scandium zirconium oxide Sc$_3$ZrO$_6$ (space group P2$_1$/m, monoclinic)
functional: r2SCAN meta-GGA
calculated band gap: 0.00 eV

rhodium niobium fluoride RhNbF$_8$ (space group P$\bar{1}$, triclinic)
functional: r²SCAN+rVV10
calculated band gap: 1.74 eV

cobalt manganese telluride CoMnTe$_2$ (space group P$\bar{4}$m2, tetragonal)
functional: HSE06 hybrid DFT
calculated band gap: 0.26 eV

tantalum niobium nitride TaNb$_2$N$_5$ (space group C2/m, monoclinic)
functional: r²SCANh
calculated band gap: 2.23 eV

Cs5CI4 (space group P-1)
functional: HSE06 hybrid DFT
calculated band gap: 3.53 eV

Mg$_{19}$P$_2$N$_{10}$Te (space group P6$_3$/mmc, hexagonal)
functional: HSE06 hybrid DFT
calculated band gap: 1.78 eV

Fe5AsN4 (space group I-4)
functional: r²SCAN+rVV10
calculated band gap: 0.00 eV

tantalum fluoride Ta$_5$F (space group P2/c, monoclinic), spin-paired calculation
functional: r2SCAN meta-GGA
calculated band gap: 0.00 eV

Be3P2 (space group P-3m1)
functional: r2SCAN meta-GGA
calculated band gap: 0.75 eV

niobium molybdenum oxide NbMo$_2$O$_6$ (space group Pc, monoclinic)
functional: r²SCAN+U
calculated band gap: 1.00 eV

zinc hafnium nitride ZnHfN (space group Pc, monoclinic), spin-paired calculation
functional: r2SCAN meta-GGA
calculated band gap: 0.00 eV

FeTaO4 (space group Pmc21)
functional: HSE06 hybrid DFT
calculated band gap: 3.54 eV